First-principles data

| crystal | system | theory | remark | dopant solution energy (H2O and hexagonal La2O3 consumed, monoclinic HfO2 formed) [eV per La] |
|---|---|---|---|---|
| freestanding HfO2 membrane with (001) faces and 6 cation layers, derived from the polar oIII polymorph (Pca2_1) | polar axis c, 1×2 cell, with 2 × (OH⁻ added on the positive face and H⁺ added on the negative face), doped with 1 La for Hf and 1 interstitial H per 52 Å² cell, dopants in the middle layers | r2SCAN on r2SCAN+rVV10 geometries | not checked against measurements | 0.02 |